r²SCAN+rVV10 gives B2 BaTe (T = 300 K) a third-order anharmonic force in classically sampled thermal configurations as a percent of the harmonic force of 20, a percent 4-phonon contribution to τ⁻¹ of heat-carrying phonons of 17 and a coherence contribution to lattice thermal conductivity in percent of 5.

r²SCAN+rVV10 gives CuMnInSe₃ [Cm] (T = 300 K) a third-order anharmonic force in classically sampled thermal configurations as a percent of the harmonic force of 23, a percent 4-phonon contribution to τ⁻¹ of heat-carrying phonons of 20 and a coherence contribution to lattice thermal conductivity in percent of 2.

r²SCAN+U predicts that SrW₂O₆ [C2/m] (T = 600 K) has a third-order anharmonic force in classically sampled thermal configurations as a percent of the harmonic force of 22, a percent 4-phonon contribution to τ⁻¹ of heat-carrying phonons of 11 and a coherence contribution to lattice thermal conductivity in percent of 15.

r²SCAN+U gives Ca₂NiCoSi₄O₁₂ [C2] (T = 600 K) a third-order anharmonic force in classically sampled thermal configurations as a percent of the harmonic force of 19, a percent 4-phonon contribution to τ⁻¹ of heat-carrying phonons of 14 and a coherence contribution to lattice thermal conductivity in percent of 22.

r²SCAN+rVV10 predicts that Al2Se2S [Imm2] (at 600 K) has a third-order anharmonic force in classically sampled thermal configurations as a percent of the harmonic force of 24, a percent 4-phonon contribution to τ⁻¹ of heat-carrying phonons of 19 and a coherence contribution to lattice thermal conductivity in percent of 2.

r²SCAN+U predicts that sarcopside Fe₃(PO₄)₂ [P2₁/c] (T = 300 K) has a third-order anharmonic force in classically sampled thermal configurations as a percent of the harmonic force of 14, a percent 4-phonon contribution to τ⁻¹ of heat-carrying phonons of 8 and a coherence contribution to lattice thermal conductivity in percent of 9.

r²SCAN+rVV10 predicts that Ba₂TiSe₄ [P2₁/m] (T = 600 K) has a third-order anharmonic force in classically sampled thermal configurations as a percent of the harmonic force of 26, a percent 4-phonon contribution to τ⁻¹ of heat-carrying phonons of 21 and a coherence contribution to lattice thermal conductivity in percent of 33.

r2SCAN predicts that Fe₂Se₃S [Pm] (T = 600 K) has a third-order anharmonic force in classically sampled thermal configurations as a percent of the harmonic force of 15, a percent 4-phonon contribution to τ⁻¹ of heat-carrying phonons of 8 and a coherence contribution to lattice thermal conductivity in percent of 1.

r2SCAN gives Ho₃GaS₆ [Cmc2₁] (T = 600 K) a third-order anharmonic force in classically sampled thermal configurations as a percent of the harmonic force of 25, a percent 4-phonon contribution to τ⁻¹ of heat-carrying phonons of 9 and a coherence contribution to lattice thermal conductivity in percent of 16.

r2SCAN predicts that CuPdO₂ [Pmna] (T = 600 K) has a third-order anharmonic force in classically sampled thermal configurations as a percent of the harmonic force of 22, a percent 4-phonon contribution to τ⁻¹ of heat-carrying phonons of 19 and a coherence contribution to lattice thermal conductivity in percent of 1.

r²SCAN+rVV10 gives Mg2Ga2Se4S [P-3m1] (at 600 K) a third-order anharmonic force in classically sampled thermal configurations as a percent of the harmonic force of 27, a percent 4-phonon contribution to τ⁻¹ of heat-carrying phonons of 15 and a coherence contribution to lattice thermal conductivity in percent of 9.

r²SCAN+rVV10 predicts that ZrSn₂Se₄ [Pbam] (T = 300 K) has a third-order anharmonic force in classically sampled thermal configurations as a percent of the harmonic force of 20, a percent 4-phonon contribution to τ⁻¹ of heat-carrying phonons of 13 and a coherence contribution to lattice thermal conductivity in percent of 8.

r2SCAN predicts that alpha-Na₂MoO₄ (T = 300 K) has a third-order anharmonic force in classically sampled thermal configurations as a percent of the harmonic force of 16, a percent 4-phonon contribution to τ⁻¹ of heat-carrying phonons of 13 and a coherence contribution to lattice thermal conductivity in percent of 12.

r2SCAN predicts that AlOF [Pnma] (at 600 K) has a third-order anharmonic force in classically sampled thermal configurations as a percent of the harmonic force of 19, a percent 4-phonon contribution to τ⁻¹ of heat-carrying phonons of 18 and a coherence contribution to lattice thermal conductivity in percent of 35.

r2SCAN predicts that orthorhombic MoB (T = 600 K) has a third-order anharmonic force in classically sampled thermal configurations as a percent of the harmonic force of 17, a percent 4-phonon contribution to τ⁻¹ of heat-carrying phonons of 8 and a coherence contribution to lattice thermal conductivity in percent of 1.

r²SCAN+U predicts that CuNiF₆ [R3̄] (T = 300 K) has a third-order anharmonic force in classically sampled thermal configurations as a percent of the harmonic force of 19, a percent 4-phonon contribution to τ⁻¹ of heat-carrying phonons of 6 and a coherence contribution to lattice thermal conductivity in percent of 4.

r2SCAN gives Zn3Al2SeS5 [R3] (at 300 K) a third-order anharmonic force in classically sampled thermal configurations as a percent of the harmonic force of 19, a percent 4-phonon contribution to τ⁻¹ of heat-carrying phonons of 9 and a coherence contribution to lattice thermal conductivity in percent of 1.

r²SCAN+rVV10 gives La₂OSe₂ [Pnma] (T = 600 K) a third-order anharmonic force in classically sampled thermal configurations as a percent of the harmonic force of 23, a percent 4-phonon contribution to τ⁻¹ of heat-carrying phonons of 11 and a coherence contribution to lattice thermal conductivity in percent of 17.

r²SCAN+U gives Ca₂NiTe₄O₁₀Cl₂ [P1̄] (T = 300 K) a third-order anharmonic force in classically sampled thermal configurations as a percent of the harmonic force of 15, a percent 4-phonon contribution to τ⁻¹ of heat-carrying phonons of 15 and a coherence contribution to lattice thermal conductivity in percent of 24.

r²SCAN+U predicts that VSiF₆ [R3̄] (T = 600 K) has a third-order anharmonic force in classically sampled thermal configurations as a percent of the harmonic force of 20, a percent 4-phonon contribution to τ⁻¹ of heat-carrying phonons of 28 and a coherence contribution to lattice thermal conductivity in percent of 11.

r²SCAN+U predicts that La₂CoCrO₆ [R3̄] (T = 600 K) has a third-order anharmonic force in classically sampled thermal configurations as a percent of the harmonic force of 20, a percent 4-phonon contribution to τ⁻¹ of heat-carrying phonons of 23 and a coherence contribution to lattice thermal conductivity in percent of 27.

r²SCAN+rVV10 predicts that Ba₆TeSe₂S₃ [C2/m] (T = 600 K) has a third-order anharmonic force in classically sampled thermal configurations as a percent of the harmonic force of 27, a percent 4-phonon contribution to τ⁻¹ of heat-carrying phonons of 13 and a coherence contribution to lattice thermal conductivity in percent of 12.

r2SCAN predicts that BaY₂O₄ [Fd3̄m] (T = 300 K) has a third-order anharmonic force in classically sampled thermal configurations as a percent of the harmonic force of 15, a percent 4-phonon contribution to τ⁻¹ of heat-carrying phonons of 3 and a coherence contribution to lattice thermal conductivity in percent of 6.

r2SCAN gives Cu₂FeSn₃S₈ [R3̄m] (T = 300 K) a third-order anharmonic force in classically sampled thermal configurations as a percent of the harmonic force of 19, a percent 4-phonon contribution to τ⁻¹ of heat-carrying phonons of 13 and a coherence contribution to lattice thermal conductivity in percent of 7.